First-principles data

compound & symmetry & case & theory & remark & result \\
\hline
rutile O$_{2}$Sn & P4$_{2}$/mnm & $\mathrm{Ge_{Sn}}$ defect, charge-neutral & HSE06 & - & Ge–O distance to the 4 nearest O neighbors 1.94 Å; k$_{stretch}$(Ge–O) for the 4 nearest O atoms 4.1 eV/Å²; d(Ge–O) for the 5th–6th nearest O atoms 1.95 Å; bond-stretching force constant k between Ge and its 5th through 6th closest O atoms 2.9 eV/Å² \\
GaAs (F-43m) with Sn on 6.25% of the Ga sites (1.4×10²¹ cm⁻³) & - & periodic array of neutral dopants, at the undoped r2SCAN lattice, no spin-orbit coupling & TASK on r2SCAN geometries & the same calculation in HSE06 missed its lab check & shift of the absorption onset to higher energy on filling the rigid bands of the undoped host with as many electrons 0.910 eV; optical effective mass for the same electron doping modeled by a rigid Fermi-level shift in the undoped host 0.239 m₀; unscreened Drude plasma frequency of the pure host with equivalent rigid-band electron doping 2.82 eV \\
rutile-phase TiO$_{2}$ & - & (110) film at +0.5% biaxial strain, space group Imma, the ideal rutile cell's axes a ≤ b, single domain at 0 K and fixed strain & LDA & the same calculation in r2SCAN+rVV10 missed its lab check; its symmetry isn't settled; undoped rutile TiO2 comes out much too soft & through-thickness large-signal dielectric constant κ for a ±1 MV/cm field swing 149; induced out-of-plane polarisation at a field of 1 MV/cm 13.13 μC/cm2; ESD (1 MV/cm, field normal to film) 6.13 J/cm³ \\
InP & - & ($\mathrm{C_{P}}$–$\mathrm{H_{i}}$) defect complex, trigonal C_3v center, charge q = 0 & PBEsol at r2SCAN's lattice & - & H–C bond length at the defect (64-site supercell, single k-point) 1.121 Å \\